Calculated properties

- Pt2Te (C2/m), Pb substituting for Pt (8-fold site), 1 in 24: r2SCAN+rVV10+SOC DOS within ~0.4 eV of E_F 0.446 states/eV per atom
- Al2B5N5As2 (R3m), P substituting for N (site 4 of 5), 20% P: HSE06 DOS within ~0.4 eV of E_F 0.076 states/eV per atom